{"compound": "α-cristobalite SiO2(101) with 4.9 single silanols per nm²", "system": "band of the antisymmetric C-H stretch of CH2 bonded to C and N (one mode per cell) at the reacting site after the step O-H* + Hf(NEt2)4 → O-Hf(NEt2)3* + HNEt2, 1.6 nm² cell", "method": "r²SCAN+rVV10", "remark": "the product may have lower forms", "mean bond distance of the stretching bonds [angstrom]": 1.096, "k_∥ (Cartesian, interatomic, along the bond) [eV/Å²]": 28.9}